Calculated properties

Hf3SiO8 (Immm), -2.25% biaxial strain in the (100) plane / DFT-PBEsol / electron effective mass 0.90 m_e